First-principles data

* zinc telluride (ZnTe), substitutional Ge on the Zn site (GeZn): G₀W₀@r2SCAN + r2SCAN+rVV10 relaxation energies (remark: spin-orbit coupling matters here, and is left out; not converged with the cell's size; not checked against measurements) (2+/+) defect level above the top of the valence band 0.60 eV, (+/0) defect level above the top of the valence band 0.99 eV
* N on O's site in amorphous In-Ga oxide (In:Ga = 1:2), at an O site originally bonded to Ga at 1.94 Å, Ga at 1.97 Å, In at 2.19 Å: HISS (remark: a learned potential made the glass; not checked against measurements, and a related check on crystals missed; one site in one model) V_O filling energy per ½N2 (charge 0 vacant, -1 occupied, εF at the CBM, negative if energy is released) -0.19 eV, V_O filling energy per ½N2 (charge +2 vacant, -1 occupied, εF at the CBM, negative if energy is released) -0.33 eV
* bare tungsten(110), reaction HfCl4 → HfCl3* + Cl* at a full inhibitor layer of butyl(dimethylamino)dimethylsilane (bound by SiMe2(nBu)(NMe2) → SiC8H20N* + ½ H2; 2.0 per nm²), less one molecule per cell,, surface cell area 1.48 nm²: rev-vdW-DF2//r2SCAN+rVV10 (remark: not checked against measurements) reaction energy from the separated reactants to the adsorbed products -2.24 eV
* D019 Al3Y(0001) with one adsorbed N atom per cell, lateral cell area of 137 Å²: LAK + Boltzmann transport (remark: the same calculation in r2SCAN missed its lab check on pure metals; includes a change of the whole surface's reconstruction) 1 - p (0 for a specular surface) 0.667, (ρ − ρ_bulk)·d per surface of a thick film 38.24 μΩ cm nm, defect cross-section for diffuse scattering 48.1 Å², increase in ρt over the clean surface, normalized to 1 defect per nm² 27.56 μΩ cm nm
* gaseous Cu(NMe2)2, name: bis(dimethylamido)copper: ωB97M-V//ωB97X-D3(BJ) (remark: not checked against measurements; the double hybrid and the other functionals disagree) VEA 1.32 eV, adiabatic electron affinity 1.63 eV
* aqueous cleavage of the In-O bond of In(OH)2(H2O)-OSn(OH)3 (a cluster model of an oxide of In, Ga, Zn or Sn, such as IGZO or ITO) by acid hydrolysis with H3O⁺, hydrolytic pathway, 1 M etchant, 3 added explicit waters: PBE0-D3(BJ)/SMD//B3LYP-D4 (remark: this method missed its lab check; includes the metal's uptake of water; the metal may hold too few waters; forms with a further bridge, which can be much lower, were left out) ΔG of the reactant complex vs. separated reactants (25 °C) -100.7 kJ mol⁻¹, transition-state Gibbs energy with respect to the separated reactants (In–O scission, 25 °C) -55.5 kJ mol⁻¹, Gibbs energy ΔG of the post-reactive complex relative to the reactants at infinite separation (25 °C) -68.7 kJ mol⁻¹
* NH3 adsorbed on the Si-terminated NbSi2(10-12) surface: detailed balance with unit sticking on r2SCAN+rVV10//rev-vdW-DF2 (remark: the same calculation in rev-vdW-DF2 missed its lab check on binding energies) desorption rate constant at 200 °C, log10(k/s⁻¹) 6.5, desorption rate constant at 300 °C, log10(k/s⁻¹) 8.1, desorption rate constant at 400 °C, log10(k/s⁻¹) 9.2
* Cl-covered Si(001)-2×1 with rebonded SB steps, reaction PH3(g) + Cl* → PH2* + HCl(g) (exchange with a surface group; the two bonds swap partners) at a surface Si atom that is rebonded to a step, 4.73 nm² cell: RPBE//r2SCAN+rVV10 (remark: not checked against measurements; includes a rearrangement after desorption) ΔE_des of the gaseous product -0.81 eV
* amorphous InGaZnO_x (In/Ga/Zn molar ratio 1/3/6), H atom (of a hydroxyl; nearest O at 0.990 and 1.81 Å; its O has Zn at 1.92 Å (which has 3 O), Zn at 2.04 Å (5 O)) at an O vacancy holding two H (charge +2; as one H on metal and a hydroxyl; the missing O was bonded to 1 In, 1 Ga and 2 Zn; nearest metals Ga at 1.9 Å, Zn at 2.0 Å, Zn at 2.2 Å, In at 3.1 Å and Ga at 3.5 Å): HSE06 on r2SCAN geometries (remark: such values missed their lab check, which had only other elements; a learned potential made the glass) C_Q(²H) 0.224 MHz, quadrupole asymmetry parameter η 0.08
* otherwise unpassivated AlAs(110) surface, reaction C2H5* → H* + C2H4(g) (β-hydride elimination; the group's β H atom goes to a surface As atom that is bonded to its site) at two bonded surface atoms (Al-C2H5 and bare As), 1.36 nm² supercell: r2SCAN+rVV10 ΔZPE‡ -0.19 eV, zero-point correction to ΔE_rxn, to the separated products -0.16 eV
* the reaction Al(C2H5)2(Cp)* → Al(C2H5)(Cp)* + C2H5* on Al-terminated Al3Ti(110): RPBE//rev-vdW-DF2 (remark: the barrier may be far too high, as the path may not begin at the reactant's lowest pose; the saddle is mainly another motion than the bond's breaking) transition-state energy relative to the gas-phase reactant 0.69 eV
* isolated S⁰–Tc⁰ atom pair, head-on approach along the lowest potential curve found, at the stated c.m. energy: scalar-relativistic PBE0 (remark: not checked against measurements) closest-approach distance at 1000 eV 0.541 Å, closest-approach distance at 3000 eV 0.3694 Å
* Ru (P63/mmc, no. 194), shear displacement of 1/3[1-100] across the (0001) slip plane, normal strain of +3% across the plane (positive = tensile), σ⊥ held at the resulting value and its work included: RPBE on r2SCAN geometries (remark: not checked against measurements) unstable stacking energy, atoms relaxed only perpendicular to the fault plane 683 mJ/m², generalized stacking fault energy (GSFE) at the end of the slip path, relaxed only normal to the fault plane 433 mJ/m²
* the aqueous cleavage of the Si-O bond of Si(OH)3-OH by HF, no further explicit waters, etchant at 1 mol/L, an alternative to the lowest path found, associative path: ωB97M-V/SMD//B3LYP-D4 (remark: this method missed its lab check) activation free energy at 25 °C (largest rise from the reactants or any earlier minimum) 95.3 kJ mol⁻¹
* the reaction AlBr2I* → AlBrI* + Br* on Al/Sc-terminated Al3Sc(111): rev-vdW-DF2 (remark: this method missed its lab check) energy barrier for the surface reaction from the adsorbed initial state 0.23 eV, transition-state energy relative to the gas-phase reactant -2.04 eV
* Σ51 (117)[1-10] symmetric tilt grain boundary in fcc Ir: LAK + Landauer transport (remark: the same calculation in r2SCAN missed its lab check) RA product 0.635 fΩ m², 1 − T̄ (T̄ = mean electron transmission probability) 55.9 %, Landauer–Büttiker conductance per unit area 0.8802 ×10¹⁵ S/m²